Q: What does rev-vdW-DF2 give for atomic hydrogen on the nickel/silicon-terminated NiSi(111) surface precovered with iodine at 5.2 atoms/nm² (periodic surface cell of 1.16 square nanometres) (remark: this method missed its lab check on clean surfaces)?
A: The ΔE_form, H2(g) reference is -0.11 eV and the adsorption energy penalty vs. the clean surface (positive = weaker binding) is 0.49 eV.